DFT results

We ran WC on a (110) film of TaMn (about 13 Å thick) and found that its density of states within about 0.2 eV of the Fermi energy is 0.845 states/eV per atom.